First-principles data

## non-crystalline SiO2 with 4.1 surface OH groups per square nanometer, reaction O-H* + HfCl4 → O-HfCl3* + HCl at a full inhibitor layer of tris(dimethylamino)(methyl)silane (bound by SiMe(NMe2)3 + H* → SiC5H15N2* + C2H7N; 1.4 per nm²), cell footprint 1.45 nm², gas pressure set to 10 Pa
transition-state theory on HSE06-D3(BJ)//r2SCAN+rVV10 results
remark: not checked against measurements; one patch of a glass that a learned potential made; the slab has a lower form; with estimated vibrations
log10(r_net / s⁻¹) per site at 150 °C, competing reactions neglected: 1.2
log10(r_net / s⁻¹) per site at 250 °C, competing reactions neglected: 1.0
log10(r_net / s⁻¹) per site at 350 °C, competing reactions neglected: 0.8

## non-crystalline HfO2 with 6.7 surface OH groups per square nanometer, reaction FC6H4NH2 → FC6H4NH2* (which only swaps a proton with the surface), cell footprint 1.19 nm², gas pressure set to 10 Pa
transition-state theory on HSE06-D3(BJ)//r2SCAN+rVV10 results
remark: r2SCAN+rVV10 missed its lab check on sticking probabilities; a lower path may exist; one patch of a glass that a learned potential made; other bonds change too; the product can fall back, so it assumes a further step that takes 1 s; the saddle may be that of another motion; the step only swaps a proton, and leaves the molecule whole
log10(r_net / s⁻¹) per site at 150 °C, competing reactions neglected: -0.6
log10(r_net / s⁻¹) per site at 250 °C, competing reactions neglected: -0.4
log10(r_net / s⁻¹) per site at 350 °C, competing reactions neglected: -2.5
log10(r_net / s⁻¹) per site at 450 °C, competing reactions neglected: -4.1